[DFT (LDA)] orthorhombic Ti₃AlC [Cmcm], neutral native Al interstitial (Alᵢ), 30-atom cell: density of states within about 0.4 eV of the Fermi level = 0.699 states/eV per atom
[DFT (r2SCAN)] monoclinic WAs₂ [C2/m], W-site Pt (PtW), 8.33% Pt: density of states within about 0.4 eV of the Fermi level = 0.363 states/eV per atom
[vdW-DF3-opt1] monoclinic Pt₃Si: density of states within about 0.4 eV of the Fermi level = 0.327 states/eV per atom
[DFT (r2SCAN)] LaCoAs2 [C2/m]: density of states within about 0.4 eV of the Fermi level = 0.549 states/eV per atom, spin polarisation near the Fermi level = 6.52 %, largest spin moment on one atom = 0.886 μB
[DFT-PBEsol] TaMnGe [P-62m], Nb substituting for Ta, 1 in 9 (remark: doubtful): density of states within about 0.4 eV of the Fermi level = 0.611 states/eV per atom, spin polarisation near the Fermi level = 3.18 %, net spin moment of the cell = 2.791 μB, largest spin moment on one atom = 1.754 μB
[DFT-PBEsol] Zr4NbN5 [R-3m], neutral H interstitial, 30-atom cell: density of states within about 0.4 eV of the Fermi level = 0.319 states/eV per atom
[HISS] rhombohedral Zr₂Ti₄NbN₇ [R3̄m], N-site O (ON) (site 2 of 4), 4.76% O: density of states within about 0.4 eV of the Fermi level = 0.265 states/eV per atom
[DFT-PBEsol] rhombohedral Ta₂V₃Co [R3̄m]: density of states within about 0.4 eV of the Fermi level = 1.080 states/eV per atom
[HLE17] hexagonal Sr₅Ga₂Al₃Sn [P6̄m2], neutral Al-on-Ga antisite (AlGa), 33-atom cell: density of states within about 0.4 eV of the Fermi level = 0.353 states/eV per atom
[HLE17] monoclinic Ba₂AgB₂O₆ [C2/m], neutral Ag-site vacancy (VAg), 66-atom cell: density of states within about 0.4 eV of the Fermi level = 0.135 states/eV per atom
[HISS] rhombohedral PtPd₃Al₃Ge [R3], Pd-site Cu (CuPd), 1 in 12: density of states within about 0.4 eV of the Fermi level = 0.230 states/eV per atom
[MS-PBEl] rhombohedral Ti₂AgAl₃ [R3̄m], neutral Al-site vacancy (VAl), 24-atom cell: density of states within about 0.4 eV of the Fermi level = 0.591 states/eV per atom, spin polarisation near the Fermi level = -19.44 %
[hybrid DFT (HSE06)] hexagonal Pt₂B [P6₃/mmc], B-site S (SB), 1 in 8: density of states within about 0.4 eV of the Fermi level = 0.322 states/eV per atom
[DFT (r2SCAN)] hexagonal LaIrAl [P6̄2m], Al-site Ga (GaAl), 11.1% Ga: density of states within about 0.4 eV of the Fermi level = 0.661 states/eV per atom
[DFT-PBEsol] Co2Pd5AuNi6 [C2]: density of states within about 0.4 eV of the Fermi level = 1.290 states/eV per atom, spin polarisation near the Fermi level = -64.42 %, largest spin moment on one atom = 1.954 μB, energy of mixing from CoPd3Ni3 and CoAu3Ni3 in the Imm2 structure = -7.099 meV/atom
[DFT-PBEsol] monoclinic SbAs₂Se₆ [C2/c], As-site Te (TeAs), 1 in 8: density of states within about 0.4 eV of the Fermi level = 0.275 states/eV per atom
[DFT (r2SCAN)] NbV4B6 [Cmmm], Ta substituting for V (site 2 of 2), 1 in 16: density of states within about 0.4 eV of the Fermi level = 0.335 states/eV per atom
[DFT-PBEsol] rhombohedral SrIr₂Zn [R3̄m], Ir-site Pt (PtIr), 1 in 16: density of states within about 0.4 eV of the Fermi level = 0.651 states/eV per atom
[DFT-PBEsol] Ca3N [P63/mcm], neutral N vacancy, 24-atom cell: density of states within about 0.4 eV of the Fermi level = 0.689 states/eV per atom
[DFT (LDA)] cubic Mn₄LiCo₇Si₄ [Fd3̄m], far pair: density of states within about 0.4 eV of the Fermi level = 0.489 states/eV per atom, spin polarisation near the Fermi level = 34.46 %, net spin moment of the cell = 35.96 μB, largest spin moment on one atom = 2.953 μB
[OFR2] hexagonal SrNb₆Sn₆ [P6/mmm], neutral Sn-site vacancy (VSn) (site 2 of 3), 26-atom cell: density of states within about 0.4 eV of the Fermi level = 0.685 states/eV per atom
[r²SCAN+SOC] tetragonal MgPt₄Zn₂Ge [P4/mmm]: density of states within about 0.4 eV of the Fermi level = 0.268 states/eV per atom
[optB88-vdW] cubic Hf₄Co₇Ge₆ [Im3̄m], Co-site Ni (NiCo) (6-fold site), 7.14% Ni: density of states within about 0.4 eV of the Fermi level = 0.547 states/eV per atom
[HSE12s] NiAs-type ScTe [P6₃/mmc], Sc-site W (WSc), 12.5% W: density of states within about 0.4 eV of the Fermi level = 0.524 states/eV per atom